First-principles data

According to PBEsol, SiC: 4H-SiC with 3 Si added and 2 C removed, structure 2a9c57 has an energy from the start of -2.44 eV.